Calculated properties

rhombohedral Li3Au3Sn2 in R3m; r2SCAN; r²SCAN work of adhesion Wad with MgO(001): 0.26 J m-2; wetting ratio on MgO(001) (r2SCAN): 0.25